crystal, symmetry, system, theory, result
Ba3ZrTi2Se9, P4mm, +1.2% biaxial strain in the (100) plane, DFT-PBE, D(E) averaged from about 0.4 eV below to about 0.4 eV above E_F 0.249 states/eV per atom
MnFe2PdB2, Cmm2, -, DFT-PBEsol, D(E) averaged from about 0.4 eV below to about 0.4 eV above E_F 0.783 states/eV per atom; near-E_F spin polarization -3.05 %; max. atomic spin moment m_s 2.048 μB
Lu2Ni3Si5, Ibam, -, RPBE, D(E) averaged from about 0.4 eV below to about 0.4 eV above E_F 0.275 states/eV per atom
TiCo6Ge3Si3, P3m1, -3% biaxial strain in the (0001) plane, DFT-PBE, D(E) averaged from about 0.4 eV below to about 0.4 eV above E_F 0.739 states/eV per atom; near-E_F spin polarization -1.18 %; max. atomic spin moment m_s 0.338 μB; strain energy per atom 26.18 meV per atom; avg. in-plane stress (+ = tension) -12.23 GPa